Simulation summary

PBEsol+DMFT run on rhombohedral Co3Sn2 (R-3m, rhombohedral) finished: long-time d-shell moment in the paramagnet (maximum over sites) = 0.545 μ_B, largest equal-time local magnetic moment of any d shell = 1.496 μ_B
PBEsol+DMFT run on MnCoGa2 (P4/mmm), neutral Co vacancy, 32-atom cell finished: long-time d-shell moment in the paramagnet (maximum over sites) = 2.533 μ_B, largest equal-time local magnetic moment of any d shell = 2.952 μ_B
PBEsol+DMFT run on hexagonal TaNb2VN4 (P-6m2, hexagonal) finished: long-time d-shell moment in the paramagnet (maximum over sites) = 0.059 μ_B, largest equal-time local magnetic moment of any d shell = 1.682 μ_B, ratio of the quasiparticle effective mass to the band mass = 1.127
PBEsol+DMFT run on hexagonal CrRhAs (10-10) (P-62m, hexagonal), d_slab = 5.5 Å (remark: not the ground state) finished: long-time d-shell moment in the paramagnet (maximum over sites) = 4.214 μ_B, largest equal-time local magnetic moment of any d shell = 4.320 μ_B
PBEsol+DMFT run on Ti2AlC MAX phase (P63/mmc), Ge substituting for C, 1 in 8 finished: long-time d-shell moment in the paramagnet (maximum over sites) = 0.091 μ_B, largest equal-time local magnetic moment of any d shell = 1.586 μ_B
PBEsol+DMFT run on rhombohedral Ti3CrN4 (R-3m, rhombohedral), neutral titanium-on-chromium antisite defect, simulation box of 32 atoms finished: long-time d-shell moment in the paramagnet (maximum over sites) = 1.508 μ_B, largest equal-time local magnetic moment of any d shell = 2.209 μ_B
PBEsol+DMFT run on trigonal Ni2AuInSb (P3m1, trigonal) finished: long-time d-shell moment in the paramagnet (maximum over sites) = 0.070 μ_B, largest equal-time local magnetic moment of any d shell = 0.958 μ_B
PBEsol+DMFT run on hexagonal NbMoCuAl3 (P63mc, hexagonal) finished: long-time d-shell moment in the paramagnet (maximum over sites) = 0.104 μ_B, largest equal-time local magnetic moment of any d shell = 1.773 μ_B, ratio of the quasiparticle effective mass to the band mass = 1.104